Crystal & Symmetry & Case & Functional & Remark & Result \\
\hline
α-Al2O3 & R-3c & Cu on Al's site, in its lowest form at each charge & r2SCAN & the supercell may bias an open shell's anisotropy; not checked against measurements & minimum eigenvalue of the elastic dipole tensor P(q = -1), electron chemical potential at the VBM (positive for a defect that expands the host) 1.4 eV; middle of the three eigenvalues of the elastic dipole P, charge state q = -1, Fermi level pinned at the VBM, P > 0 for expansion 9.9 eV; maximum principal elastic dipole, charge -1, E$_F$ − E$_{VBM}$ = 0 (positive for expansion) 13.4 eV \\
wurtzite GaN & P63mc & interstitial F, in its lowest form at each charge & r2SCAN & not checked against measurements & minimum eigenvalue of the elastic dipole tensor P(q = +1), electron chemical potential at the VBM (positive for a defect that expands the host) 9.5 eV; middle of the three eigenvalues of the elastic dipole P, charge state q = +1, Fermi level pinned at the VBM, P > 0 for expansion 11.3 eV; maximum principal elastic dipole, charge +1, E$_F$ − E$_{VBM}$ = 0 (positive for expansion) 22.4 eV \\
bixbyite In$_2$O$_3$ & - & point defect Br$_{O}$, energetically preferred configuration in each charge state & r2SCAN & not checked against measurements & minimum eigenvalue of the elastic dipole tensor P(q = +3), electron chemical potential at the VBM (positive for a defect that expands the host) 18.0 eV; middle of the three eigenvalues of the elastic dipole P, charge state q = +3, Fermi level pinned at the VBM, P > 0 for expansion 21.9 eV; maximum principal elastic dipole, charge +3, E$_F$ − E$_{VBM}$ = 0 (positive for expansion) 26.5 eV \\
C54 TiSi$_2$ & Fddd & (Vac$_{Si}$–B$_{Si}$) defect complex, lowest-energy state along the hop path & PBEsol & a rival form or path lies close; not checked against measurements & algebraically smallest eigenvalue of P$_{ij}$, the elastic dipole tensor (positive if the crystal expands) -7.8 eV; median of the three elastic dipole tensor eigenvalues (positive when the crystal tends to expand) -7.3 eV; largest principal value of the elastic dipole tensor (positive for lattice expansion) -1.5 eV \\
4H-SiC & P6$_3$mc & point defect Os$_{Si}$, energetically preferred configuration in each charge state & HSE06 & not checked against measurements & minimum eigenvalue of the elastic dipole tensor P(q = +1), electron chemical potential at the VBM (positive for a defect that expands the host) 3.9 eV; middle of the three eigenvalues of the elastic dipole P, charge state q = +1, Fermi level pinned at the VBM, P > 0 for expansion 9.2 eV; maximum principal elastic dipole, charge +1, E$_F$ − E$_{VBM}$ = 0 (positive for expansion) 10.9 eV \\
α-quartz SiO2 & P3221 & interstitial Na, in the lowest form on its migration path & HSE06 & not checked against measurements & minimum eigenvalue of the elastic dipole tensor P(q = +1), electron chemical potential at the VBM (positive for a defect that expands the host) 0.2 eV; middle of the three eigenvalues of the elastic dipole P, charge state q = +1, Fermi level pinned at the VBM, P > 0 for expansion 1.1 eV; maximum principal elastic dipole, charge +1, E$_F$ − E$_{VBM}$ = 0 (positive for expansion) 6.1 eV \\
monoclinic HfO$_2$ & - & point defect Br$_{i}$, lowest-energy state along the hop path & PBEsol & a rival form or path lies close; not checked against measurements & minimum eigenvalue of the elastic dipole tensor P(q = +1), electron chemical potential at the VBM (positive for a defect that expands the host) 10.7 eV; middle of the three eigenvalues of the elastic dipole P, charge state q = +1, Fermi level pinned at the VBM, P > 0 for expansion 20.8 eV; maximum principal elastic dipole, charge +1, E$_F$ − E$_{VBM}$ = 0 (positive for expansion) 37.9 eV \\
β-Ga$_2$O$_3$ & C2/m & (Si$_{Ga}$–C$_{O}$) defect complex, energetically preferred configuration in each charge state & DD-r2SCAN & the pair may not be bound; not checked against measurements & minimum eigenvalue of the elastic dipole tensor P(q = +1), electron chemical potential at the VBM (positive for a defect that expands the host) -12.6 eV; middle of the three eigenvalues of the elastic dipole P, charge state q = +1, Fermi level pinned at the VBM, P > 0 for expansion 4.3 eV; maximum principal elastic dipole, charge +1, E$_F$ − E$_{VBM}$ = 0 (positive for expansion) 6.2 eV \\
wurtzite AlN & - & (Si$_{Al}$–B$_{Al}$) defect complex, energetically preferred configuration in each charge state & DD-r2SCAN & not checked against measurements & lowest principal value of the force dipole tensor at defect charge q = 0 (positive when it dilates the crystal) -16.3 eV; intermediate eigenvalue of the elastic dipole tensor in charge state 0 (positive for lattice expansion) -13.3 eV; elastic dipole tensor, max. principal value (q = 0, > 0 for expansion) -1.1 eV \\
zincite (ZnO) & - & (Vac$_{Zn}$–Al$_{Zn}$) defect complex, energetically preferred configuration in each charge state & DD-r2SCAN & not checked against measurements & lowest principal value of the force dipole tensor at defect charge q = 0 (positive when it dilates the crystal) -1.8 eV; intermediate eigenvalue of the elastic dipole tensor in charge state 0 (positive for lattice expansion) -1.5 eV; elastic dipole tensor, max. principal value (q = 0, > 0 for expansion) 0.4 eV \\
diamond cubic Si & Fd-3m & (N$_{i}$–Sn$_{Si}$) defect complex, energetically preferred configuration in each charge state & r2SCAN & - & lowest principal value of the force dipole tensor at defect charge q = 0 (positive when it dilates the crystal) -1.4 eV; intermediate eigenvalue of the elastic dipole tensor in charge state 0 (positive for lattice expansion) 11.1 eV; elastic dipole tensor, max. principal value (q = 0, > 0 for expansion) 20.1 eV \\
fcc Au & - & lattice vacancy paired with vanadium at a substitutional site, lowest-energy state along the hop path & RPBE & the same calculation in PBEsol missed its lab check & algebraically smallest eigenvalue of P$_{ij}$, the elastic dipole tensor (positive if the crystal expands) -7.8 eV; median of the three elastic dipole tensor eigenvalues (positive when the crystal tends to expand) -7.5 eV; largest principal value of the elastic dipole tensor (positive for lattice expansion) -7.5 eV \\
HfZrO4 & Pc & Ta on Hf's site, an ordered alloy, in its lowest form at each charge & DD-r2SCAN & the supercell may bias an open shell's anisotropy; not checked against measurements & minimum eigenvalue of the elastic dipole tensor P(q = -1), electron chemical potential at the VBM (positive for a defect that expands the host) -0.8 eV; middle of the three eigenvalues of the elastic dipole P, charge state q = -1, Fermi level pinned at the VBM, P > 0 for expansion 3.3 eV; maximum principal elastic dipole, charge -1, E$_F$ − E$_{VBM}$ = 0 (positive for expansion) 5.2 eV \\
hexagonal La2O3 & P-3m1 & interstitial K, in the lowest form on its migration path & r2SCAN & not checked against measurements & minimum eigenvalue of the elastic dipole tensor P(q = +1), electron chemical potential at the VBM (positive for a defect that expands the host) 8.0 eV; middle of the three eigenvalues of the elastic dipole P, charge state q = +1, Fermi level pinned at the VBM, P > 0 for expansion 12.7 eV; maximum principal elastic dipole, charge +1, E$_F$ − E$_{VBM}$ = 0 (positive for expansion) 12.7 eV \\
C & Fd-3m & point defect O$_{C}$, energetically preferred configuration in each charge state & DD-r2SCAN & - & minimum eigenvalue of the elastic dipole tensor P(q = +1), electron chemical potential at the VBM (positive for a defect that expands the host) 0.2 eV; middle of the three eigenvalues of the elastic dipole P, charge state q = +1, Fermi level pinned at the VBM, P > 0 for expansion 0.2 eV; maximum principal elastic dipole, charge +1, E$_F$ − E$_{VBM}$ = 0 (positive for expansion) 23.0 eV \\
InGaZnO$_4$ & P2/m & (W$_{In}$–Li$_{Zn}$) defect complex, ordered cation sublattice, most stable configuration taken separately for each charge state & DD-r2SCAN & the supercell may bias an open shell's anisotropy; not checked against measurements & lowest principal value of the force dipole tensor at defect charge q = 0 (positive when it dilates the crystal) -7.0 eV; intermediate eigenvalue of the elastic dipole tensor in charge state 0 (positive for lattice expansion) -5.8 eV; elastic dipole tensor, max. principal value (q = 0, > 0 for expansion) -4.1 eV \\
MgO & Fm-3m & (Vac$_{O}$–N$_{O}$) defect complex, lowest-energy state along the hop path & PBEsol & a rival form or path lies close; not checked against measurements & minimum eigenvalue of the elastic dipole tensor P(q = +1), electron chemical potential at the VBM (positive for a defect that expands the host) 5.1 eV; middle of the three eigenvalues of the elastic dipole P, charge state q = +1, Fermi level pinned at the VBM, P > 0 for expansion 8.1 eV; maximum principal elastic dipole, charge +1, E$_F$ − E$_{VBM}$ = 0 (positive for expansion) 8.5 eV \\
β-Si$_3$N$_4$ & - & point defect Se$_{N}$, energetically preferred configuration in each charge state & DD-r2SCAN & not checked against measurements & minimum eigenvalue of the elastic dipole tensor P(q = +1), electron chemical potential at the VBM (positive for a defect that expands the host) 9.3 eV; middle of the three eigenvalues of the elastic dipole P, charge state q = +1, Fermi level pinned at the VBM, P > 0 for expansion 21.0 eV; maximum principal elastic dipole, charge +1, E$_F$ − E$_{VBM}$ = 0 (positive for expansion) 27.5 eV \\
rutile GeO$_2$ & - & point defect Zn$_{Ge}$, energetically preferred configuration in each charge state & DD-r2SCAN & the supercell may bias an open shell's anisotropy; not checked against measurements & lowest principal value of the force dipole tensor at defect charge q = 0 (positive when it dilates the crystal) 8.5 eV; intermediate eigenvalue of the elastic dipole tensor in charge state 0 (positive for lattice expansion) 15.8 eV; elastic dipole tensor, max. principal value (q = 0, > 0 for expansion) 19.5 eV \\
diamond-cubic Ge & - & (H$_{i}$–N$_{Ge}$) defect complex, energetically preferred configuration in each charge state & DD-r2SCAN & - & lowest principal value of the force dipole tensor at defect charge q = 0 (positive when it dilates the crystal) -11.0 eV; intermediate eigenvalue of the elastic dipole tensor in charge state 0 (positive for lattice expansion) -11.0 eV; elastic dipole tensor, max. principal value (q = 0, > 0 for expansion) 7.6 eV \\
cubic GaP & - & (Vac$_{Ga}$–Si$_{Ga}$) defect complex, lowest-energy state along the hop path & r2SCAN & not checked against measurements & minimum eigenvalue of the elastic dipole tensor P(q = -2), electron chemical potential at the VBM (positive for a defect that expands the host) -9.8 eV; middle of the three eigenvalues of the elastic dipole P, charge state q = -2, Fermi level pinned at the VBM, P > 0 for expansion -9.2 eV; maximum principal elastic dipole, charge -2, E$_F$ − E$_{VBM}$ = 0 (positive for expansion) -8.0 eV \\
rhombohedral LaAlO3 & R-3c & Mg on Al's site, in its lowest form at each charge & DD-r2SCAN & rough, as the host's stress is far from linear; the supercell may bias an open shell's anisotropy; not checked against measurements & minimum eigenvalue of the elastic dipole tensor P(q = +1), electron chemical potential at the VBM (positive for a defect that expands the host) 3.2 eV; middle of the three eigenvalues of the elastic dipole P, charge state q = +1, Fermi level pinned at the VBM, P > 0 for expansion 12.0 eV; maximum principal elastic dipole, charge +1, E$_F$ − E$_{VBM}$ = 0 (positive for expansion) 18.1 eV \\
ZB InP & - & (H$_{i}$–Vac$_{P}$) defect complex, energetically preferred configuration in each charge state & r2SCAN & - & lowest principal value of the force dipole tensor at defect charge q = 0 (positive when it dilates the crystal) -10.7 eV; intermediate eigenvalue of the elastic dipole tensor in charge state 0 (positive for lattice expansion) -8.3 eV; elastic dipole tensor, max. principal value (q = 0, > 0 for expansion) -0.1 eV \\
monoclinic ZrO$_2$ & P2$_1$/c & point defect Ti$_{Zr}$, energetically preferred configuration in each charge state & r2SCAN & the supercell may bias an open shell's anisotropy; not checked against measurements & minimum eigenvalue of the elastic dipole tensor P(q = -2), electron chemical potential at the VBM (positive for a defect that expands the host) -2.1 eV; middle of the three eigenvalues of the elastic dipole P, charge state q = -2, Fermi level pinned at the VBM, P > 0 for expansion -1.1 eV; maximum principal elastic dipole, charge -2, E$_F$ − E$_{VBM}$ = 0 (positive for expansion) 7.6 eV \\
face-centered cubic Al & - & (Vac$_{Al}$–Ta$_{Al}$) defect complex, lowest-energy state along the hop path & PBEsol & this method missed its lab check & algebraically smallest eigenvalue of P$_{ij}$, the elastic dipole tensor (positive if the crystal expands) -4.2 eV; median of the three elastic dipole tensor eigenvalues (positive when the crystal tends to expand) -2.7 eV; largest principal value of the elastic dipole tensor (positive for lattice expansion) -2.7 eV \\
theta-TaN & - & (Vac$_{Ta}$–Si$_{Ta}$) defect complex, lowest-energy state along the hop path & RPBE & not checked against measurements & algebraically smallest eigenvalue of P$_{ij}$, the elastic dipole tensor (positive if the crystal expands) -12.4 eV; median of the three elastic dipole tensor eigenvalues (positive when the crystal tends to expand) -7.9 eV; largest principal value of the elastic dipole tensor (positive for lattice expansion) -7.9 eV \\